Simulation summary

Q: What does r2SCAN give for AgAuF4 [P4/mbm]?
A: The formation enthalpy is -1.3 eV per atom.

When CdS (α, wurtzite, P63mc) is measured, the formation enthalpy is -34.5 kcal/mol (298 K).
Task: estimate the r2SCAN result for NaCl-type cadmium sulfide.
Answer: formation enthalpy -0.7 eV per atom

Experimentally, Co0.75Se (alloy, γ) has a formation enthalpy of -54.5 kJ/mol (298.15 K, recalculated from 700 K with estimated heat capacity, electrochemical cell EMF).
Q: What does r2SCAN give for Cr3S4-type tricobalt tetraselenide?
A: The formation enthalpy is -0.3 eV per atom.

Task: estimate the r2SCAN+rVV10 result for TiTaS$_4$ [No. 10].
Answer: formation enthalpy -1.4 eV per atom